DFT results

rev-vdW-DF2 run on transition state for O diffusion into Sc-terminated ScSi(010), axes c < a < b, the most weakly bound atom of an adsorbed layer of 5.2 O atoms/nm² (3 per cell), with the others left on the surface, between its most stable site on the surface and that up to 2.15 Å deep finished: lower of the two O vibrational frequencies perpendicular to the path (host atoms fixed) = 291 1/cm, ν_⊥(O) (higher of two modes perpendicular to the path, fixed host) = 535 1/cm
rev-vdW-DF2 run on Ru(10-10) with O at the transition state for inward diffusion, the weakest-bound atom of a 14.4 O atoms/nm² adlayer (10 per cell), others kept on the surface, between its most stable site within 2.15 Å below the surface and that 2.15–4.3 Å deep finished: lower of the two O vibrational frequencies perpendicular to the path (host atoms fixed) = 611 1/cm, ν_⊥(O) (higher of two modes perpendicular to the path, fixed host) = 734 1/cm
rev-vdW-DF2 run on subsurface interstitial O in stepped Rh(211), areal oxygen concentration 1.4 nm⁻², lowest-energy configuration with the atom in the first 2.15 Å below the surface finished: lowest of the three vibrational frequencies of O (host atoms fixed) = 301 1/cm, second lowest of the three O normal-mode frequencies in a rigid host = 341 1/cm, ν_max(O) (highest of 3 modes, fixed host) = 610 1/cm